Simulation summary

magnesium chloride fluoride (space group P213) by r²SCAN => calculated density 2.99 g/cm3, formation energy with respect to competing phases 109 meV atom⁻¹, cohesive energy per atom 4.19 eV/atom